Calculated properties

reaction Ir(MeCp)(cod)* → Ir(cyclo[CCH2CH2CHCHCH2CH2CH])(MeCp)* + H* on Ir(111) precovered with 5.0 O per nm², 1.61 nm² cell, cod: 1,5-cyclooctadiene | optB88-vdW//rev-vdW-DF2 (remark: the same calculation in rev-vdW-DF2 missed its lab check on clean surfaces' barriers) | activation barrier from the adsorbed reactant 0.99 eV
reaction Rh(hfac)(CO)2* → Rh(CO)2* + hfac* on Rh(211) precovered with 10.1 H per nm², 1.78 nm² cell, hfac: hexafluoroacetylacetonate | r²SCAN+rVV10//rev-vdW-DF2 (remark: the same calculation in rev-vdW-DF2 missed its lab check on clean surfaces' barriers; the barrier may be far too high, as the path may not begin at the reactant's lowest pose; DFT didn't follow the whole path; the slab's lower magnetic state isn't used) | activation barrier from the adsorbed reactant 1.17 eV | energy of the transition state relative to the gas-phase reactant -2.69 eV